| Compound | System | Functional | Remark | Result |
|---|---|---|---|---|
| a-In40O60 | Pt(In) center, averaged over sites | HSE06 hybrid DFT | this method failed its lab check; a learned potential made the glass; often metastable | transition level above valence band (+1/0) 2.68 eV; transition level below conduction band (+1/0) -0.56 eV; transition level above valence band (0/-1) 2.16 eV; transition level below conduction band (0/-1) -0.04 eV; transition level above valence band (+1/-1) 2.42 eV; transition level below conduction band (+1/-1) -0.30 eV |
| amorphous Si52B42C6 at 2.485 g/cm³ | - | r2SCAN+rVV10 | a learned potential made the glass | harmonic heat capacity (100 K) 0.263 J/(g K); harmonic heat capacity (150 K) 0.452 J/(g K); harmonic heat capacity (200 K) 0.613 J/(g K); harmonic heat capacity (250 K) 0.741 J/(g K); harmonic heat capacity (300 K) 0.841 J/(g K); harmonic heat capacity (400 K) 0.977 J/(g K) |
| amorphous 48.4Ta2O5-41.3TiO2-10.3La2O3 (mol%) | - | r2SCAN+rVV10 | a learned potential made the glass | density 6.67 g/cm³ |
| amorphous 38.7In2O3-22.6Ga2O3-38.7ZnO (mol%) | - | r2SCAN+rVV10 | a learned potential made the glass | electronic dielectric constant 4.20; static dielectric constant 15.6 |
| amorphous Si87Zn13 oxide | - | r2SCAN with HSE06's shift | a learned potential made the glass | calculated Tauc gap 5.698 eV; refractive index at 633 nm 1.499 |
| amorphous Ta38Ti37Ni25 | - | r2SCAN meta-GGA | a learned potential made the glass; not converged | thermopower at 300 K 3.7 μV/K |
| amorphous 44.4TiO2-38.6GeO2-17Ta2O5 (mol%) | - | r2SCAN+rVV10 | a learned potential made the glass; this method failed its lab check; its conductivities tend to be low | Allen-Feldman thermal conductivity at 300 K 0.723 W/(m K); thermal diffusivity at 300 K 0.335 mm²/s |
| a-Hf16.67Si16.67O66.67 | Sc(Hf) center, averaged over sites | HSE06 hybrid DFT | this method failed its lab check; a learned potential made the glass | transition level above valence band (0/-1) 1.14 eV; transition level below conduction band (0/-1) 4.80 eV |